crystal	system	theory	remark	result
amorphous Al2O3 with 7.2 OH per nm²	reaction O-[C4H12NSi]* + AlMe3 → O-AlMe2* + [C4H12NSi]Me (AlMe3 = trimethylaluminium) at a full inhibitor layer of bis(dimethylamino)dimethylsilane (bound by SiMe2(NMe2)2 + H* → SiC4H12N* + C2H7N; 1.8 per nm²), 1.11 nm² cell	r2SCAN+rVV10	not checked against measurements; one patch of a glass that a learned potential made; the slab has a lower form	ΔEr for forming the adsorbed products from the non-interacting reactants -0.65 eV; reaction energy from the separated reactants to the separated products -0.06 eV
ZnO in the wurtzite structure with 2.08% of its O atoms removed without charge compensation	stress-free conditions, Zn48O47 computational cell, concerted polarization reversal of the whole cell via the layered hexagonal geometry	DFT (LDA)	not checked against measurements	transition-state energy for polarization switching, relative to the initial polar state 126.6 meV per formula unit; energy difference between the reversed and initial states at fixed dopant positions 0.0 meV per formula unit; spontaneous polarization Ps (half the switched charge along c) 88.9 μC cm⁻²